DFT results

When Mg3CdHgSeTe4 in Cm is calculated with GGA-PBEsol, the Debye characteristic temperature from elastic data is 167.3 K.
When SrMg2AlGe in I4mm is calculated with GGA-PBEsol, the ΔHf is -0.3 eV per atom.
We ran r²SCAN on Mg2Sc6O in Fm-3m (-3% biaxial strain in the (110) plane) and found that its crystallographic density Dx is 3.087 g/cc, its average nearest-neighbor distance is 2.408 Å, its minimum first-shell coordination distance d_min of Mg is 3.120 Å, its maximum first-shell bond length around magnesium is 3.267 Å and its out-of-plane strain normal to (110) is 1.583 %.
We ran GGA-PBEsol on Al4CO4 (aluminium tetraoxycarbide) in Cmc21 and found that its calculated direct gap Eg,dir is 3.899 eV.